{"formula": "Fe₅(PO₄)₂(P₂O₇)₂", "sg": "P2₁", "xc": "r2SCAN+U", "magnetic moment [μB per atom]": 0.1}
{"formula": "V2O3F", "sg": "Amm2", "xc": "r2SCAN+U", "magnetic moment [μB per atom]": 0.5}